crystal	system	method	remark	result
gas-phase dissociative ionization e⁻ + Mo(tBu)F5 → Mo(tBu)F4 + F⁺ + 2 e⁻	-	PBE0-D3(BJ)//ωB97X-D3(BJ)	not checked against measurements	thermochemical threshold energy at 0 K 20.66 eV
β-gallium sesquioxide	interstitial N, charge +2, spin 1/2, about C1 symmetry, nucleus: Ga with 4 O at 1.83 to 1.89 Å, 2.86 Å from the atom with the most spin	HSE06	-	quadrupole coupling eQVzz/h of ⁶⁹Ga 14.6 MHz; field-gradient asymmetry η 0.73; net spin on the atom (in its Voronoi cell) 0.003 electrons; net d spin on the atom (in its PAW sphere) 0.001 electrons
amorphous Si3N4 with 4.3 NH2 and 4.3 NH per nm²	reaction [C11H19O2]* + Mo(CO)6 → [C11H19O2]Mo(CO)5* + CO at a full inhibitor layer of 2,2,6,6-tetramethyl-3,5-heptanedione (enol) (bound by Hthd + NH2* → C11H19O2* + NH3; 1.7 per nm²), less one molecule per cell,, 1.16 nm² cell, gas at 10 Pa	transition-state theory on optB88-vdW//r2SCAN+rVV10	not checked against measurements; its edge-sharing tetrahedra may be unusually reactive; one patch of a glass that a learned potential made; the reference layer relaxed to a lower form; the slab has a lower form; with estimated vibrations	log10 of the rate constant of the reaction from the adsorbed state in s⁻¹ (250 °C) -3.1
gas-phase dissociative electron attachment e⁻ + GeCl(NMe2)2 → GeCl(NMe2)⁻ + NMe2	-	r2SCAN-D4//ωB97X-D3(BJ)	not checked against measurements	thermochemical threshold energy at 0 K 0.28 eV
the gas-phase dissociative electron attachment e⁻ + SiMeF3 → SiF3 + CH3⁻	-	B2GP-PLYP-D3(BJ)//ωB97X-D3(BJ)	not checked against measurements	thermochemical threshold energy at 0 K 4.32 eV
aqueous Ge-O scission with HCl as the etching species (Ge(OH)$_3$-OSi(OH)$_3$ cluster for SiGe oxide)	3 extra explicit H2O, [preassociated etchant] = 1 M, associative alternative to the lowest-energy path found	ωB97M-V/C-PCM//B3LYP-D4	this method missed its lab check	Gibbs energy barrier at 25 °C (largest rise from the reactants or any minimum reached first) 25.9 kJ/mol
Al vacancy on Al/Cu-terminated θ-CuAl2(101)	lowest-energy surface reconstruction found within the (1×1) cell	PBEsol + transition-state theory with r2SCAN vibrations	the same calculation in r2SCAN missed its lab check on pure metals' adatoms; its lowest form is Al vacancy plus Al on Cu's site plus Cu on Al's site; this form of the face wouldn't be stable in equilibrium; the path runs obliquely to this direction	log10 of the defect's own diffusion coefficient in cm²/s at 300 °C (along [-1-11]) -8.6
single Cu atom adsorbed on Ru(10$\bar{1}$0)	-	r2SCAN+rVV10	this method missed its lab check on metal adatoms; the slab's magnetism may be an artefact	adsorption energy from the free atom (negative if bound) -3.990 eV